According to rev-vdW-DF2, Cd3Pb2S4Se [Imm2] has a mean electron mass of 1.14 electron masses.

At the LDA level, MgCd2ZnS4 [P3m1] (+1.6% uniaxial strain along [11-20], other dimensions held) shows a mean electron mass of 0.14 electron masses.

At the PBEsol+U level, Sr2HfTiO6 [Amm2] (started as Amm2) shows a mean electron mass of 2.72 electron masses.

According to r²SCAN, AlHf2LiO6 [P4/mmm] has a mean electron mass of 0.33 electron masses.

According to r²SCAN, CNa2O3 [C2/m] has a mean electron mass of 0.62 electron masses.

According to r²SCAN, Cu3NaOS [R3m] has a mean electron mass of 1.48 electron masses.

According to PBEsol, ordered Mg0.25Cd0.25Zn0.5O [Cm] has a mean electron mass of 0.16 electron masses.

At the PBE+D4 level, AsCaIn2P [P63mc] (remark: doubtful: the gap is so narrow that the bands may be inverted) shows a mean electron mass of 0.04 electron masses.

At the GFN1-xTB (tight binding) level, HfN8Si5 [I-4] shows a mean electron mass of 4.35 electron masses.

According to rev-vdW-DF2, ordered W0.5Mo0.5Te2 [P-6m2] has a mean electron mass of 0.46 electron masses.

At the rev-vdW-DF2 level, ordered MoS0.25Se1.75 [Pm] (biaxial ε∥ = +1.5%, (001) plane) shows a mean electron mass of 0.74 electron masses.

At the r²SCAN level, NaNbO3 [R3c] shows a mean electron mass of 1.02 electron masses.

According to PBEsol, ilmenite NaSbO3 [R-3] (+1% biaxial strain in the (0001) plane, other dimensions held) has a mean electron mass of 0.38 electron masses.

According to rev-vdW-DF2, Bi3GeSbTe7 [P3m1] has a mean electron mass of 0.11 electron masses.

According to PBEsol, Al4BInN6 [Cm] has a mean electron mass of 0.33 electron masses.

At the PBEsol level, Al2B3GaN6 [Cm] (uniaxial strain ∥ [100]: +1.5%) shows a mean electron mass of 0.59 electron masses.

According to GFN1-xTB (tight binding), ordered CuCl0.25I0.75 [Cm] has a mean electron mass of 0.23 electron masses.

According to PBEsol, GaIn6P7 [R3m] (-1.6% biaxial strain in the (0001) plane) has a mean electron mass of 0.06 electron masses.

At the LDA level, Ge2SbTe5Y [P3m1] (external pressure of 2 GPa) shows a mean electron mass of 0.33 electron masses.

According to rSCAN, Ge2O8SiZr [Imm2] (external pressure of 4 GPa) has a mean electron mass of 0.34 electron masses.

At the r2SCAN+D3(BJ) level, SbPF10 [P-1] shows a mean electron mass of 1.26 electron masses.

At the MS2 level, NbO6Pb2Sc [Amm2] (biaxial ε∥ = -1%, (001) plane) (remark: doubtful) shows a mean electron mass of 0.35 electron masses.

According to PBE, a 2D slab of Sb2SeTe2 (ε_biax = +1.2% in plane) has a mean electron mass of 0.10 electron masses.

According to PBEsol+U, O5TaV [Pm] (fixed TaNbO5 cell) has a mean electron mass of 0.70 electron masses.